Simulation summary

Formula & Symmetry & Theory & Electronic DOS at the Fermi energy [per eV per atom] \\
\hline
Rh2AsO6 & #58 & DFT-r2SCAN & 0.41 \\